CaAl4Si2O11 in Cc by r2SCAN -> principal EFG component Vzz at the Ca site -1.45 ×10²¹ V/m², calcium electric field gradient (EFG) asymmetry parameter 0.12, Ca quadrupolar coupling constant CQ (absolute value) 1.43 MHz, position of the highest-frequency peak in the calcium NQR spectrum 0.306 MHz
Ba2LaNpO6 in P21/c by r2SCAN+U -> principal EFG component Vzz at the Ba site -8.72 ×10²¹ V/m², barium electric field gradient (EFG) asymmetry parameter 0.06, Ba quadrupolar coupling constant CQ (absolute value) 49.8 MHz, position of the highest-frequency peak in the barium NQR spectrum 24.9 MHz, principal EFG component Vzz at the La site 3.73 ×10²¹ V/m², lanthanum electric field gradient (EFG) asymmetry parameter 0.07
GaBr in C2/m by r2SCAN+rVV10 -> principal EFG component Vzz at the Ga site -20.7 ×10²¹ V/m², gallium electric field gradient (EFG) asymmetry parameter 0.34, Ga quadrupolar coupling constant CQ (absolute value) 85.5 MHz, position of the highest-frequency peak in the gallium NQR spectrum 43.6 MHz, principal EFG component Vzz at the Br site -26.5 ×10²¹ V/m², bromine electric field gradient (EFG) asymmetry parameter 0.09
Ba3GaAs3 in Cmce by r2SCAN+rVV10 -> principal EFG component Vzz at the Ga site 1.70 ×10²¹ V/m², gallium electric field gradient (EFG) asymmetry parameter 0.84, Ga quadrupolar coupling constant CQ (absolute value) 7.04 MHz, position of the highest-frequency peak in the gallium NQR spectrum 3.91 MHz